{"compound": "rhombohedral Sc2AsPO6", "space_group": "R3m", "method": "LDA", "V/N [Å^3/atom]": 13.7}
{"compound": "trigonal Ge2Sn3S7Se3", "space_group": "P3m1", "method": "HSE06+D3(BJ)", "me* [mₑ]": 0.55}
{"compound": "Sc5Nb2O12", "space_group": "C2/m", "system": "-1.5% biaxial strain in the (100) plane, other dimensions held", "method": "r2SCAN+D3(BJ)", "density of states N(E) averaged over approximately EF ± 0.4 eV [states/eV per atom]": 0.056, "elastic strain energy [meV/atom]": 6.858, "average in-plane stress (tensile positive) [GPa]": -6.661}
{"compound": "tetragonal AgAl3Bi2Te2", "space_group": "P-4m2", "method": "PET-MAD-S 1.6 (machine-learned potential)", "V/N [Å^3/atom]": 31.6}